Calculated properties

At the r²SCAN level, YPt<sub>2</sub>Sb in P6<sub>3</sub>/mmc shows a formation energy of -1.05 eV per atom.